First-principles data

Q: What does r2SCAN+rVV10 give for the reaction O-[C4H12NSi]* + Ru(dmpd)2 → O-Ru(dmpd)* + [C4H12NSi]dmpd (Ru(dmpd)2 = bis(2,4-dimethylpentadienyl)ruthenium) at a full inhibitor layer of bis(dimethylamino)dimethylsilane (bound by SiMe2(NMe2)2 + H* → SiC4H12N* + C2H7N; 2.1 per nm²) on amorphous SiO2 with 4.1 OH per nm² (1.45 nm² cell) (remark: not checked against measurements; a higher saddle may lie on the way; a spectator ligand has slipped on or left its metal; one patch of a glass that a learned potential made; the slab has a lower form)?
A: The transition-state energy (relative to the separated reactants) is 3.76 eV and the activation barrier (from the adsorbed state) is 4.63 eV.

Q: What does r2SCAN+rVV10 give for the reaction [C6H5N]H* + HfCl4 → [C6H5N]HfCl3* + HCl at a full inhibitor layer of aniline (bound by aniline + OH* → C6H6N* + H2O; 4.5 per nm²), less one molecule per cell, on amorphous Al2O3 with 7.2 OH per nm² (1.11 nm² cell) (remark: not checked against measurements; one patch of a glass that a learned potential made; the slab has a lower form)?
A: The transition-state energy (relative to the separated reactants) is 0.25 eV, the activation barrier (from the adsorbed state) is 1.72 eV, the reaction energy (from the separated reactants to the adsorbed products) is -0.03 eV and the reaction energy (from the separated reactants to the separated products) is -0.38 eV.

Q: What does PBE0-D3(BJ) on r2SCAN+rVV10 geometries give for the reaction Si-O + H2O → Si-OH + H-O of one molecule with one Si-O bond in H-containing amorphous SiOCN (11 at.% H, simulated as Si40O40N18C10H14) (one bond chosen for a low TS, 1.68 Å long, coordination 2 O + 2 C at the attacked Si and 2 Si at the leaving O, angle at that O 133°) (remark: barely checked against measurements; the glass is a bond-switching model; probably about 0.2 eV too low, to judge by coupled cluster on molecules; the attacked bond doesn't fully break)?
A: The transition-state energy (relative to the free gas and the empty glass) is 0.43 eV and the activation barrier (from the molecule's lowest state beside the bond) is 0.66 eV.

Task: estimate the HSE06-D3(BJ)//r2SCAN+rVV10 result for the reaction Ru(tmm)(CO)3 → Ru(tmm)(CO)2* + CO (Ru(tmm)(CO)3 = tricarbonyl(trimethylenemethane)ruthenium) at a full inhibitor layer of hexafluoroacetylacetone (enol) (bound by Hhfac + NH2* → C5HO2F6* + NH3; 1.7 per nm²), less one molecule per cell, on amorphous Si3N4 surface with 4.3 NH2 nm⁻² and 4.3 NH nm⁻² (surface cell area 1.16 nm²) (remark: not checked against measurements; an unconfirmed saddle; its edge-sharing tetrahedra may be unusually reactive; one patch of a glass that a learned potential made; the slab has a lower form).
Answer: transition-state energy (relative to the separated reactants) 1.10 eV, activation barrier (from the adsorbed state) 1.92 eV and shift of the transition-state energy by the inhibitor (inhibited less uninhibited surface, each at its best site) 0.26 eV

Task: estimate the rev-vdW-DF2//r2SCAN+rVV10 result for the reaction [C2H5O]* + Ru(chd)(CO)3 → [C2H5O]Ru(chd)(CO)2* + CO (Ru(chd)(CO)3 = tricarbonyl(1,3-cyclohexadiene)ruthenium) at a full inhibitor layer of ethanol (bound by EtOH → C2H5O* + ½ H2; 5.7 per nm²) on bare (0001) face of ruthenium (surface cell area 1.57 nm²) (remark: not checked against measurements; the top may be a constrained point on the way into the layer).
Answer: transition-state energy (relative to the separated reactants) 2.23 eV

Task: estimate the rev-vdW-DF2 on r2SCAN+rVV10 geometries result for the reaction Si-Si + NH3 → Si-NH2 + H-Si of one molecule with one Si-Si bond in amorphous hydrogenated silicon carbide (a-SiC:H) containing 42 at.% hydrogen (Si40C44H60 model) (at one 2.39 Å bond picked for a low product, with the attacked Si bonded to 1 H, 2 C and 1 Si, and the leaving Si to 2 C and 2 Si at angles of 95°, 115° and 130° to the bond) (remark: barely checked against measurements; the glass is a bond-switching model; other bonds change too; probably about 0.2 eV too low, to judge by coupled cluster on molecules).
Answer: transition-state energy (relative to the free gas and the empty glass) 3.25 eV and activation barrier (from the molecule's lowest state beside the bond) 3.27 eV

Task: estimate the rev-vdW-DF2//r2SCAN+rVV10 result for the reaction Ru(EtCp)2 → Ru(EtCp)* + EtCp* (Ru(EtCp)2 = bis(ethylcyclopentadienyl)ruthenium) at a full inhibitor layer of butanethiol (bound by BuSH → C4H9S* + ½ H2; 6.1 per nm²) on bare (111) face of copper (surface cell area 1.48 nm²) (remark: not checked against measurements; a surface atom is drawn up, over an unknown barrier; from a constrained structure, not a true saddle; its electronic state is in doubt).
Answer: transition-state energy (relative to the separated reactants) 4.21 eV, activation barrier (from the adsorbed state) 4.64 eV and shift of the transition-state energy by the inhibitor (inhibited less uninhibited surface, each at its best site) 4.11 eV

Task: estimate the r2SCAN+rVV10 result for the reaction [C7H5O]* + MoCl5 → Cl* + [C7H5O]MoCl4* at a full inhibitor layer of benzaldehyde (bound by benzaldehyde → C7H5O* + ½ H2; 2.0 per nm²) on bare (110) face of tungsten (surface cell area 1.48 nm²) (remark: not checked against measurements).
Answer: transition-state energy (relative to the separated reactants) -1.03 eV, activation barrier (from the adsorbed state) 1.36 eV and reaction energy (from the separated reactants to the adsorbed products) -2.45 eV

Task: estimate the optB88-vdW//r2SCAN+rVV10 result for the reaction [C5H7O2]* + HfI4 → I* + [C5H7O2]HfI3* at a full inhibitor layer of acetylacetone (enol) (bound by Hacac + OH* → C5H7O2* + H2O; 3.3 per nm²), less one molecule per cell, on amorphous HfO2 with 6.7 OH per nm² (1.19 nm² cell) (remark: not checked against measurements; from a constrained structure, not a true saddle; one patch of a glass that a learned potential made; the constraint may raise the top).
Answer: transition-state energy (relative to the separated reactants) 0.55 eV and activation barrier (from the adsorbed state) 1.85 eV

Task: estimate the r2SCAN+rVV10 result for the reaction Si-O + HF → Si-F + H-O of one molecule with one Si-O bond in a-SiO2 (1 OH per 6 Si, Si36O75H6 supercell) (one bond selected for low ETS, r = 1.64 Å, CN(attacked Si) = 4 O, CN(leaving O) = 2 Si, θ(Si–O–Si) = 120°) (remark: barely checked against measurements; the glass is a bond-switching model; probably about 0.2 eV too low, to judge by coupled cluster on molecules; counted from a lower form of the glass).
Answer: transition-state energy (relative to the free gas and the empty glass) 0.49 eV

Q: What does r2SCAN+rVV10 give for the reaction RuO3(OH)* + H2 → (RuO3(OH)·H2)* (with its H-H bond parted) on TiN(111), with a full layer of O in the places of the next N, and H on one O in three, carrying the product of O-H* + RuO4 → O* and (RuO4·H)* (surface cell area 0.93 nm²) (remark: not checked against measurements; other bonds change too; the path was followed in a higher electronic state; the reference surface relaxed to a lower form)?
A: The transition-state energy (relative to the separated reactants) is 0.57 eV.

Q: What does optB88-vdW//r2SCAN+rVV10 give for the reaction O-H* + MoO2Cl2 → O-MoO2Cl* + HCl at a full inhibitor layer of butanethiol (bound by BuSH + OH* → C4H9S* + H2O; 3.0 per nm²), less one molecule per cell, on hydroxylated monoclinic ZrO2(-111), with 4.5 bridging OH per nm² (1.33 nm² cell) (remark: not checked against measurements; from a constrained structure, not a true saddle; the products lie above the transition state)?
A: The transition-state energy (relative to the separated reactants) is -0.98 eV and the shift of the transition-state energy by the inhibitor (inhibited less uninhibited surface, each at its best site) is 0.88 eV.

Q: What does rev-vdW-DF2 on r2SCAN+rVV10 geometries give for the reaction Si-O + HF → Si-F + H-O of one molecule with one Si-O bond in amorphous carbon-doped silicon oxide (SiCOH) with a methyl/Si molar ratio of two thirds (represented by Si27C18O45H54) (scission of a representative 1.61 Å bond, with 4 O around the attacked silicon and 2 Si subtending 145° at the leaving oxygen) (remark: barely checked against measurements; the glass is a bond-switching model; probably about 0.2 eV too low, to judge by coupled cluster on molecules; the highest of 2 saddles)?
A: The transition-state energy (relative to the free gas and the empty glass) is 0.90 eV and the activation barrier (from the molecule's lowest state beside the bond) is 1.34 eV.

Task: estimate the rev-vdW-DF2 on r2SCAN+rVV10 geometries result for the reaction Si-O + H2O → Si-OH + H-O of one molecule with one Si-O bond in amorphous-phase Si2N2O (for one representative 1.64 Å Si–O bond, attacked Si coordinated by 1 O and 3 N, leaving O by 2 Si, Si–O–Si angle 128°) (remark: barely checked against measurements; a learned potential made the glass; probably about 0.2 eV too low, to judge by coupled cluster on molecules; the attacked bond doesn't fully break).
Answer: transition-state energy (relative to the free gas and the empty glass) 2.33 eV and activation barrier (from the molecule's lowest state beside the bond) 2.37 eV

Task: estimate the rev-vdW-DF2//r2SCAN+rVV10 result for the reaction O-[C3H9Si]* + MoCl5 → O-MoCl4* + [C3H9Si]Cl at a full inhibitor layer of (dimethylamino)trimethylsilane (bound by SiMe3(NMe2) + H* → SiC3H9* + C2H7N; 3.4 per nm²) on a-TiO2 with an OH site density of 4.1 sites/nm² (surface cell area 1.46 nm²) (remark: not checked against measurements; a surface atom is drawn up, over an unknown barrier; an unconfirmed saddle; one patch of a glass that a learned potential made; other bonds change too).
Answer: transition-state energy (relative to the separated reactants) 0.43 eV and activation barrier (from the adsorbed state) 0.93 eV

Task: estimate the optB88-vdW//r2SCAN+rVV10 result for the reaction HfCl4 → HfCl3* + Cl* at a full inhibitor layer of acetylacetone (enol) (bound by Hacac + OH* → C5H7O2* + H2O; 2.5 per nm²) on disordered RuO2 layer on Ru(0001), with 3.8 OH per nm² (a model of ruthenium's native oxide) (1.57 nm² cell) (remark: not checked against measurements; its electronic state is in doubt; one patch of a glass that a learned potential made).
Answer: transition-state energy (relative to the separated reactants) -0.80 eV, activation barrier (from the adsorbed state) 0.96 eV, shift of the transition-state energy by the inhibitor (inhibited less uninhibited surface, each at its best site) 1.06 eV and reaction energy (from the separated reactants to the adsorbed products) -1.65 eV